Computed values

## GaBa$_2$AsP (Pmmn, orthorhombic)
SevenNet-0 (machine-learned potential) results
lowest optical phonon at the zone centre (negative if imaginary): 41.62 cm⁻¹

## CdSn2ZnO4 (Pm), P substituting for O (next to 1 Cd and 3 Sn), 1 in 16
rVV10 results
calculated widest gap near the Fermi level: 0.387 eV
calculated gap between filled and empty levels: 0.000 eV

## NbRhO$_4$(010) (P2/c, monoclinic), 5.7 Å slab
DFT-HSE06 results
electron affinity: 5.33 eV

## CuSiO$_3$ (Pmma, orthorhombic), $\mathrm{Sc_{Cu}}$ defect, dopant: Sc, 8.33%
r²SCAN+D3(BJ) results
remark: not the ground state
net spin moment of the cell: 10 μB
largest spin moment on one atom: 0.706 μB

## pyrite-type IrO$_2$, $\mathrm{P_{O}}$ defect, substitution level 1/16
DFT-PBEsol results
density of states within about 0.4 eV of the Fermi level: 0.581 states/eV per atom

## In3Te4 (R-3m), Nb substituting for In (site 1 of 2), 1 in 12
DFT-r2SCAN results
density of states within about 0.4 eV of the Fermi level: 0.418 states/eV per atom

## orthorhombic Cu$_2$GeSe$_3$, $\mathrm{Bi_{Cu}}$ defect, substitution level 1/10
DFT-r2SCAN results
remark: doubtful: the average over energy may be far from the value at the Fermi level itself, and can even change the other way
density of states within about 0.4 eV of the Fermi level: 0.197 states/eV per atom

## Al$_8$Mg$_3$Ca (P3m1, trigonal), $\mathrm{Ge_{Al}}$ defect (site 4 of 4), substitution level 1/24
BEEF-vdW results
remark: doubtful: it includes the strain energy of another functional's geometry
substitution energy: 0.06 eV